Simulation summary

- Al3N2As (space group P3m1), neutral missing nitrogen atom (VN) (site 3 of 4), 36-atom cell: mBEEF density of states within about 0.4 eV of the Fermi energy 0.167 states/eV per atom
- Zr2FePtSb2 (space group I-42d), neutral iron-on-platinum antisite (FePt), 24-atom cell: r²SCAN (remark: doubtful) mean radial shift ⟨Δr⟩ of the defect's first neighbours (negative if inward) -0.102 Å, largest atomic shift in the host crystal 0.123 Å
- Ag2MnGeTe4 (space group I-42m), neutral native manganese interstitial (Mn_i), 32-atom cell, from the pure elements: GGA-PBEsol formation enthalpy 0.97 eV
- RuRhPt2Al4 (space group P4mm): GGA-PBEsol density of states within about 0.2 eV of the Fermi energy 0.275 states/eV per atom, Hill-averaged shear modulus GH 76.74 GPa, isotropic Young's modulus in the Voigt–Reuss–Hill (VRH) scheme 205.2 GPa, C11 264.0 GPa, C12 217.8 GPa, C13 136.7 GPa
- Rh4Co (space group C2/m), (001) slab, 11.2 Å film: GGA-PBEsol net magnetization 0.40 μB per atom
- KNaC2 (space group Pnma), strontium replacing potassium (SrK), 1 in 8: PET-OMat-S (machine-learned potential) energy of substitution -0.68 eV
- Zr12PdIn3 (space group P4/mmm): HSEsol density of states within about 0.4 eV of the Fermi energy 0.814 states/eV per atom
- HfS2 (space group R-3m): HSEsol theoretical minimum direct band gap 2.848 eV, mh* (harmonic average over directions) 0.360 m_e
- ZnSnPSb (space group Cc): rev-vdW-DF2 (remark: doubtful: it includes the strain energy of another functional's geometry) ΔHf -0.10 eV atom⁻¹
- L12 NbRu3 (space group Pm-3m), Co substituting for Nb, 1 in 8: r²SCAN (remark: doubtful) total magnetic moment per cell 2.212 μB
- ZrGe3 (space group Cmcm), (001) slab, 11.5 Å film: HSE (remark: doubtful: it includes the strain energy of another functional's geometry) surface energy per unit area 1.06 J m⁻²
- GeCu2O4 (space group C2/c), Ag substituting for Cu, 1 in 8: HSE (remark: doubtful: it includes the strain energy of another functional's geometry) energy of substitution 2.18 eV
- Sr2NiPt3SiGe3 (space group P-4m2): r²SCAN density of states within about 0.4 eV of the Fermi energy 0.494 states/eV per atom, Sr2NiPt3Si4–Sr2NiPt3Ge4 mixing energy (P-4m2 endmembers as reference) 0.825 meV atom⁻¹
- Ti3Fe2Pd (space group P4/mmm), (110) slab, 10.1 Å film: GGA-PBEsol theoretical energy gap 0.00 eV
- Zr3N2 (space group R-3c), neutral native zirconium interstitial (Zr_i), 30-atom cell, Zr-rich: GGA-PBEsol formation enthalpy 6.85 eV
- Ca2LaTaN4 (space group Pmn2_1), neutral calcium-on-tantalum antisite (CaTa), 32-atom cell: r²SCAN mean radial shift ⟨Δr⟩ of the defect's first neighbours (negative if inward) 0.327 Å, largest atomic shift in the host crystal 0.392 Å
- HfZn3Al3 (space group R-3m): HSEsol theoretical energy gap 0.00 eV
- KNaTeBr6 (space group P312), (11-20) slab, 11.0 Å film: GGA-PBEsol CBM depth below vacuum 5.08 eV
- SrMg4Zn (space group Pmma), neutral magnesium-on-strontium antisite (MgSr), 48-atom cell: HSE03 density of states within about 0.4 eV of the Fermi energy 0.426 states/eV per atom
- HgZnSn2Sb4 (space group I-4), thallium replacing mercury (TlHg), 20% Tl: r²SCAN a 6.452 Å, lattice constant c 12.90 Å, doped-site bond distance d_avg, averaged over the 4 nearest neighbours 2.897 Å, relative change in mean atomic volume 1.114 %
- BaMg2Bi2 (space group I4/mmm), (101) slab, 8.8 Å film: r²SCAN surface energy per unit area 0.48 J m⁻²
- Ca7CuPt2O12 (space group C2), Bi substituting for Pt, 1 in 4: HSE (remark: doubtful: the cell isn't fully relaxed) theoretical widest DOS gap near the Fermi level EF 2.612 eV, theoretical electronic gap between occupied and empty levels 2.612 eV, total magnetic moment per cell 1 μB, largest on-site spin moment 0.707 μB
- HfZrNb2N4 (space group P3m1), tungsten replacing niobium (WNb) (site 1 of 2), 1 in 8: GGA-PBEsol energy of substitution 2.07 eV
- Ti2WMoS8 (space group Imm2), neutral tungsten-on-titanium antisite (WTi), 24-atom cell, from the pure elements: rVV10 formation enthalpy 1.74 eV